When tantalum incorporated on the hafnium sublattice next to scandium incorporated on the hafnium sublattice (Ta_Hf–Sc_Hf) in monoclinic HfO2 (No. 14) (charge -1, spin 1/2, about C1 symmetry, nucleus: O with 1 Ta at 2.02 Å and 2 Hf at 2.07 to 2.12 Å, 2.02 Å from the atom with the most spin) is calculated with r2SCAN on HSE06 geometries (remark: the sign means little, as η is near 1), the ¹⁷O quadrupole coupling constant is -1.42 MHz.